Q: What does DFT-r2SCAN give for W at the coincidence interface of Ru(0001) with N-terminated WC-type TaN(0001) (substituting on the most open Ru site, one solute atom per 1.01 nm², matched at 16:13 surface cells, rotated by 13.9°, TaN strained by 2.2% and 2.2%) (remark: not checked against measurements; an idealized interface, with no sites tried inside the TaN)?
A: The impurity segregation energy with respect to the substitutional position in bulk Ru (negative = attractive) is -0.29 eV.

Task: estimate the PBE0-D3(BJ)//ωB97X-D3(BJ) result for the reaction As(CF3)(g) + e⁻ → As⁺(g) + CF3⁻(g) + e⁻ (remark: not checked against measurements; an atom's spin-orbit lowering may be too small).
Answer: thermochemical threshold at 0 K 10.62 eV

Task: estimate the r²SCAN+rVV10 result for a top Y atom (originally bonded to 5 O) carrying 3 Cl and 1 TMEDA (the surface has 3 H on its O atoms; TMEDA = tetramethylethylenediamine) on clean bixbyite Y2O3(111) (cell area 1.94 nm²) (remark: a state may be metastable).
Answer: Bader partial charge on the yttrium atom 2.16 e, total ligand charge from Bader analysis -2.34 e, outward atomic displacement of Y 2.09 Å, shortest bond distance from the Y atom to the surface 2.01 Å and remaining back-bond count of the Y atom to the surface 1

Q: What does PBEsol + Landauer transport give for the Σ5 (310)[001] symmetric tilt GB in CsCl-type RuAl with Cu on Ru sites (3.55 solutes per nm² of boundary) (remark: the same calculation in r2SCAN missed its lab check on pure metals' clean boundaries; the solute hardly binds there; the solute's site lies off the boundary plane; may not be converged)?
A: The added area-specific resistance vs. the undoped boundary is -0.23 fΩ m², the specific resistance is 2.01 fΩ m², the mean electron reflection probability is 72.5 % and the Landauer conductance per unit cross-sectional area is 0.3607 ×10¹⁵ S/m².